DFT results

rev-vdW-DF2 predicts that a 3-layer stack of BN in Ab Bc Ab stacking (sites lettered from the bottom, anions in capitals) (remark: not checked against measurements) has a vdW gap d_vdW between layers 1 and 2 from the bottom (atomic plane to atomic plane) of 3.273 Å and a vdW gap d_vdW between layers 2 and 3 from the bottom (atomic plane to atomic plane) of 3.273 Å.
optB86b-vdW gives 4-layer WS2 with AbA CaC AbA BaB stacking (stacking sequence read from the bottom up, capital letters denote anions) (remark: not checked against measurements) a vdW gap d_vdW between layers 1 and 2 from the bottom (atomic plane to atomic plane) of 3.067 Å, a vdW gap d_vdW between layers 2 and 3 from the bottom (atomic plane to atomic plane) of 3.064 Å and a vdW gap d_vdW between layers 3 and 4 from the bottom (atomic plane to atomic plane) of 3.073 Å.
r2SCAN+rVV10 predicts that a 5-layer stack of WSe2 in AbA BcB CbC BaB AbA stacking (stacking sequence read from the bottom up, capital letters denote anions) has a vdW gap d_vdW between layers 1 and 2 from the bottom (atomic plane to atomic plane) of 3.280 Å, a vdW gap d_vdW between layers 2 and 3 from the bottom (atomic plane to atomic plane) of 3.259 Å, a vdW gap d_vdW between layers 3 and 4 from the bottom (atomic plane to atomic plane) of 3.273 Å and a vdW gap d_vdW between layers 4 and 5 from the bottom (atomic plane to atomic plane) of 3.266 Å.
optB86b-vdW predicts that a stack of 3 H-MoTe2 monolayers arranged as AbA CaC AbA (stacking sequence read from the bottom up, capital letters denote anions) (remark: not checked against measurements) has a vdW gap d_vdW between layers 1 and 2 from the bottom (atomic plane to atomic plane) of 3.450 Å and a vdW gap d_vdW between layers 2 and 3 from the bottom (atomic plane to atomic plane) of 3.450 Å.